Au2Ag3 (R-3m) by PET-MAD-S 1.6 (machine-learned potential) -> Hill-averaged shear modulus G_H 27.47 GPa, Hill-averaged Young's modulus 75.86 GPa, stiffness matrix element C11 149.8 GPa, stiffness matrix element C12 88.67 GPa, stiffness matrix element C13 79.26 GPa, stiffness matrix element C33 160.7 GPa
LaPdGeN (P4/nmm) by PET-MAD-S 1.6 (machine-learned potential) -> Hill-averaged shear modulus G_H 46.61 GPa, Hill-averaged Young's modulus 123.3 GPa, stiffness matrix element C11 144.4 GPa, stiffness matrix element C12 88.55 GPa, stiffness matrix element C13 95.67 GPa, stiffness matrix element C33 217.8 GPa
monoclinic AgSi2Bi3 (#9) by PET-OMAD-S (machine-learned potential) -> Hill-averaged shear modulus G_H 12.07 GPa, Hill-averaged Young's modulus 33.14 GPa, highest phonon frequency at q = 0 for the cell used in the calculation 300.9 cm⁻¹, Poisson's ratio (Voigt–Reuss–Hill average) 0.373, polycrystalline longitudinal sound velocity 2.912 km/s, polycrystalline transverse sound velocity 1.312 km/s
orthorhombic Ru5Pt2 (#71) by PET-MAD-S 1.6 (machine-learned potential) -> Hill-averaged shear modulus G_H 143.9 GPa, Hill-averaged Young's modulus 365.6 GPa, Poisson's ratio (Voigt–Reuss–Hill average) 0.270, polycrystalline longitudinal sound velocity 5.493 km/s, polycrystalline transverse sound velocity 3.084 km/s, θ_D^el 423.6 K
Po6Bi2As4Se3 (C2/m) by PET-MAD-S 1.6+D3(BJ) (machine-learned potential) -> Hill-averaged shear modulus G_H 12.50 GPa, Hill-averaged Young's modulus 31.93 GPa, highest phonon frequency at q = 0 for the cell used in the calculation 177.1 cm⁻¹, alloy formation enthalpy from the R-3m parent compounds Po2As2Se and Po2Bi2Se 13.90 meV atom⁻¹, Poisson's ratio (Voigt–Reuss–Hill average) 0.278
RbKScSbTe4 (P2/m) by DFT (r2SCAN) -> Hill-averaged shear modulus G_H 18.76 GPa, Hill-averaged Young's modulus 46.75 GPa, alloy formation enthalpy from the P2/m parent compounds K2ScSbTe4 and Rb2ScSbTe4 5.522 meV atom⁻¹, Poisson's ratio (Voigt–Reuss–Hill average) 0.246, polycrystalline longitudinal sound velocity 3.438 km/s, polycrystalline transverse sound velocity 1.996 km/s
Ru3Co6Cu5 (P3m1) by DFT (r2SCAN) (remark: doubtful) -> Hill-averaged shear modulus G_H 80.51 GPa, Hill-averaged Young's modulus 213.6 GPa, stiffness matrix element C11 340.9 GPa, stiffness matrix element C12 175.1 GPa, stiffness matrix element C13 123.8 GPa, stiffness matrix element C33 328.7 GPa
In5As2P2Sb (P1) by MACE-MPA-0 (machine-learned potential) -> Hill-averaged shear modulus G_H 22.01 GPa, Hill-averaged Young's modulus 58.21 GPa, highest phonon frequency at q = 0 for the cell used in the calculation 303.9 cm⁻¹, alloy formation enthalpy from the I-4 parent compounds In5As4Sb and In5P4Sb -2.785 meV atom⁻¹, Poisson's ratio (Voigt–Reuss–Hill average) 0.322, empirically estimated Vickers hardness 3.324 GPa
monoclinic Ag5F3Br2 (#12) by DFT (r2SCAN) -> Hill-averaged shear modulus G_H 4.34 GPa, Hill-averaged Young's modulus 12.63 GPa, Poisson's ratio (Voigt–Reuss–Hill average) 0.456, polycrystalline longitudinal sound velocity 2.802 km/s, polycrystalline transverse sound velocity 0.795 km/s
hexagonal Mn7AsP3 (#187) by PET-OMat-S (machine-learned potential) -> Hill-averaged shear modulus G_H 73.60 GPa, Hill-averaged Young's modulus 187.9 GPa, stiffness matrix element C11 249.1 GPa, stiffness matrix element C12 93.80 GPa, stiffness matrix element C13 101.4 GPa, stiffness matrix element C33 182.3 GPa
rhombohedral Ti3Nb2Al2 (#166) by PET-OMat-S (machine-learned potential) -> Hill-averaged shear modulus G_H 49.96 GPa, Hill-averaged Young's modulus 131.9 GPa, stiffness matrix element C11 196.6 GPa, stiffness matrix element C12 100.8 GPa, stiffness matrix element C13 69.61 GPa, stiffness matrix element C33 223.9 GPa
tetragonal Al2CS (#122) by DFT (PBEsol) -> Hill-averaged shear modulus G_H 66.64 GPa, Hill-averaged Young's modulus 168.0 GPa, stiffness matrix element C11 174.5 GPa, stiffness matrix element C12 85.41 GPa, stiffness matrix element C13 90.62 GPa
tetragonal PdCu4 (#87) by EAM (force field) -> Hill-averaged shear modulus G_H 30.61 GPa, Hill-averaged Young's modulus 84.82 GPa, stiffness matrix element C11 156.8 GPa, stiffness matrix element C12 98.90 GPa, stiffness matrix element C13 115.6 GPa, stiffness matrix element C33 138.2 GPa
TaNb4Ge3 (I4/mcm) by PET-OMAD-S (machine-learned potential) -> Hill-averaged shear modulus G_H 89.57 GPa, Hill-averaged Young's modulus 229.8 GPa, stiffness matrix element C11 337.3 GPa, stiffness matrix element C12 122.1 GPa, stiffness matrix element C13 96.27 GPa, stiffness matrix element C33 292.1 GPa
orthorhombic ordered Hf0.5Ti1.5Ga (#26) by PET-OMAD-S (machine-learned potential) -> Hill-averaged shear modulus G_H 39.01 GPa, Hill-averaged Young's modulus 105.1 GPa, Poisson's ratio (Voigt–Reuss–Hill average) 0.347, polycrystalline longitudinal sound velocity 4.704 km/s, polycrystalline transverse sound velocity 2.278 km/s, θ_D^el 296.5 K
hexagonal Sc3RhAl3Sn2 (#189) by SevenNet-0 (machine-learned potential) -> Hill-averaged shear modulus G_H 18.45 GPa, Hill-averaged Young's modulus 50.84 GPa, stiffness matrix element C11 80.33 GPa, stiffness matrix element C12 58.07 GPa, stiffness matrix element C13 57.39 GPa, stiffness matrix element C33 132.0 GPa
tetragonal Ta4CoSi (#97) by MACE-MPA-0 (machine-learned potential) -> Hill-averaged shear modulus G_H 93.15 GPa, Hill-averaged Young's modulus 247.8 GPa, stiffness matrix element C11 401.8 GPa, stiffness matrix element C12 212.8 GPa, stiffness matrix element C13 173.1 GPa, stiffness matrix element C33 300.3 GPa
MgBePbGeP4 (I-4) by PET-OMat-S (machine-learned potential) -> Hill-averaged shear modulus G_H 35.56 GPa, Hill-averaged Young's modulus 89.89 GPa, stiffness matrix element C11 96.94 GPa, stiffness matrix element C12 47.87 GPa, stiffness matrix element C13 47.63 GPa, stiffness matrix element C33 91.23 GPa
monoclinic Cs3Bi3S3Te2Se (#8) by DFT (r2SCAN) -> Hill-averaged shear modulus G_H 17.30 GPa, Hill-averaged Young's modulus 43.87 GPa, alloy formation enthalpy from the R3m parent compounds CsBiSTe and CsBiSSe 5.915 meV atom⁻¹, Poisson's ratio (Voigt–Reuss–Hill average) 0.268, polycrystalline longitudinal sound velocity 3.069 km/s, polycrystalline transverse sound velocity 1.728 km/s
trigonal PbMn2O6 (#162) by CHGNet 0.3.0 (machine-learned potential) (remark: not the ground state) -> Hill-averaged shear modulus G_H 48.22 GPa, Hill-averaged Young's modulus 128.2 GPa, stiffness matrix element C11 204.4 GPa, stiffness matrix element C12 105.8 GPa, stiffness matrix element C13 90.82 GPa, stiffness matrix element C33 157.4 GPa
monoclinic SrGe2Sb2 (#12) by SevenNet-0 (machine-learned potential) -> Hill-averaged shear modulus G_H 8.73 GPa, Hill-averaged Young's modulus 23.62 GPa, Poisson's ratio (Voigt–Reuss–Hill average) 0.353, polycrystalline longitudinal sound velocity 2.674 km/s, polycrystalline transverse sound velocity 1.275 km/s, θ_D^el 138.2 K
triclinic Ag2Ga2TeSe3 (#1) by PET-OMat-S (machine-learned potential) -> Hill-averaged shear modulus G_H 12.26 GPa, Hill-averaged Young's modulus 32.09 GPa, highest phonon frequency at q = 0 for the cell used in the calculation 250.5 cm⁻¹, Poisson's ratio (Voigt–Reuss–Hill average) 0.308, polycrystalline longitudinal sound velocity 2.839 km/s, polycrystalline transverse sound velocity 1.495 km/s
Ta2NbMo3 (P4/mmm) by PET-OMat-S (machine-learned potential) -> Hill-averaged shear modulus G_H 58.17 GPa, Hill-averaged Young's modulus 160.3 GPa, stiffness matrix element C11 343.8 GPa, stiffness matrix element C12 155.3 GPa, stiffness matrix element C13 155.5 GPa, stiffness matrix element C33 345.1 GPa
rhombohedral Y4CuZn2Ga (#166) by MACE-MPA-0 (machine-learned potential) -> Hill-averaged shear modulus G_H 34.26 GPa, Hill-averaged Young's modulus 87.22 GPa, stiffness matrix element C11 114.8 GPa, stiffness matrix element C12 42.56 GPa, stiffness matrix element C13 36.05 GPa, stiffness matrix element C33 117.7 GPa
orthorhombic La4AsPTe2 (#25) by PET-OMAD-S (machine-learned potential) -> Hill-averaged shear modulus G_H 24.37 GPa, Hill-averaged Young's modulus 64.66 GPa, highest phonon frequency at q = 0 for the cell used in the calculation 239.5 cm⁻¹, alloy formation enthalpy from the Pmmn parent compounds La2AsTe and La2PTe 0.715 meV atom⁻¹, Poisson's ratio (Voigt–Reuss–Hill average) 0.327, polycrystalline longitudinal sound velocity 3.885 km/s
orthorhombic SrCaScAg4Ge3 (#24) by PET-MAD-S 1.6 (machine-learned potential) -> Hill-averaged shear modulus G_H 25.12 GPa, Hill-averaged Young's modulus 66.73 GPa, highest phonon frequency at q = 0 for the cell used in the calculation 215.9 cm⁻¹, alloy formation enthalpy from the P-4m2 parent compounds Ca2ScAg4Ge3 and Sr2ScAg4Ge3 3.339 meV atom⁻¹, Poisson's ratio (Voigt–Reuss–Hill average) 0.328, polycrystalline longitudinal sound velocity 3.959 km/s
Fe5Co4Ni (P4/m) by EAM (force field) -> Hill-averaged shear modulus G_H 62.78 GPa, Hill-averaged Young's modulus 168.3 GPa, stiffness matrix element C11 269.6 GPa, stiffness matrix element C12 95.54 GPa, stiffness matrix element C13 161.1 GPa, stiffness matrix element C33 203.6 GPa
rhombohedral Ba3SiGe2O9 (#166) by rigid-ion Morse (force field) -> Hill-averaged shear modulus G_H 71.44 GPa, Hill-averaged Young's modulus 182.1 GPa, stiffness matrix element C11 224.2 GPa, stiffness matrix element C12 90.49 GPa, stiffness matrix element C13 58.03 GPa, stiffness matrix element C33 360.9 GPa
hexagonal Ti3Co2Cu3 (#189) by EAM (force field) -> Hill-averaged shear modulus G_H 31.23 GPa, Hill-averaged Young's modulus 84.88 GPa, stiffness matrix element C11 118.1 GPa, stiffness matrix element C12 85.46 GPa, stiffness matrix element C13 90.46 GPa, stiffness matrix element C33 140.1 GPa
orthorhombic ordered Cd0.75Hg0.25S (#38) by PET-OMat-S (machine-learned potential) -> Hill-averaged shear modulus G_H 17.65 GPa, Hill-averaged Young's modulus 47.60 GPa, Poisson's ratio (Voigt–Reuss–Hill average) 0.348, polycrystalline longitudinal sound velocity 3.802 km/s, polycrystalline transverse sound velocity 1.834 km/s, θ_D^el 206.3 K
tetragonal Cd4Sn3GeAs8 (#119) by PET-OMAD-S (machine-learned potential) -> Hill-averaged shear modulus G_H 22.34 GPa, Hill-averaged Young's modulus 59.00 GPa, highest phonon frequency at q = 0 for the cell used in the calculation 236.4 cm⁻¹, alloy formation enthalpy from the P-4m2 parent compounds CdGeAs2 and CdSnAs2 3.785 meV atom⁻¹, Poisson's ratio (Voigt–Reuss–Hill average) 0.321, polycrystalline longitudinal sound velocity 3.879 km/s
trigonal InSiS3 (#162) by HSE06+D3 -> Hill-averaged shear modulus G_H 15.80 GPa, Hill-averaged Young's modulus 40.07 GPa, stiffness matrix element C11 123.9 GPa, stiffness matrix element C12 37.50 GPa, stiffness matrix element C13 4.18 GPa, stiffness matrix element C33 20.41 GPa